Nb<sub>2</sub>MnPd (P4/mmm, #123), Co-for-Pd substitution, 1 in 8 by HSE06 -> density of states within about 0.4 eV of the Fermi energy 0.462 states/eV per atom
Mg3V2O8 (Cmce) by HSE12 -> calculated widest DOS gap near the Fermi level E<sub>F</sub> 5.482 eV, calculated E<sub>LUMO</sub> − E<sub>HOMO</sub> 5.482 eV [lab value: optical gap = 3.85 eV (fundamental absorption boundary, optical absorption)]
Ag<sub>8</sub>Al (001) surface (I4/mmm, #139), 4.1 Å film by SG4 (remark: doubtful: it includes the strain energy of another functional's geometry) -> γ<sub>surf</sub> 1.17 J/m^2
GaAlB<sub>2</sub>P<sub>4</sub> (Cm, #8) by PBEsol -> ΔE<sub>f</sub> -0.29 eV/atom
K<sub>4</sub>InBr<sub>5</sub> (I4/m, #87) by HSE12s -> calculated band-gap energy 3.69 eV
CdIn<sub>2</sub>SnO<sub>6</sub> (R3, #146), Si-for-In substitution (site 1 of 2), 1 in 6 by PBEsol -> substitution energy E<sub>sub</sub> -1.45 eV
α-Ta2C (P-3m1), Sn substituting for Ta, 1 in 18 by r2SCAN -> substitution energy E<sub>sub</sub> 3.60 eV
CrCo<sub>5</sub> (P1, #1) by PBEsol (remark: doubtful) -> cell length a 2.462 Å, lattice parameter b 4.643 Å, cell length c 5.778 Å, ρ 9.330 g cm⁻³, nearest-neighbor distance averaged over all atoms 2.415 Å, average distance from Cr to its 12 nearest neighbors 2.442 Å
AgMnO<sub>2</sub> (C2/m, #12) by HSE06 (remark: not the ground state) -> cell length a 5.673 Å, lattice parameter b 2.898 Å, cell length c 6.342 Å, ρ 6.360 g cm⁻³, nearest-neighbor distance averaged over all atoms 1.963 Å, angle β between the conventional lattice vectors a and c 102.7 degrees
U<sub>2</sub>AsN<sub>2</sub> (P-3m1, #164), neutral missing N atom, 30-atom cell, from the pure elements by PBEsol -> defect formation energy 3.71 eV
ZnHgIn8Sb8Se2 (Cm) by PET-OMat-S+D3(BJ) (machine-learned potential) -> ΔE<sub>f</sub> -0.08 eV/atom
Ta<sub>2</sub>RuFe<sub>3</sub> (P6<sub>3</sub>/mmc, #194) by MACE-MPA-0 (machine-learned potential) -> bulk modulus 204 GPa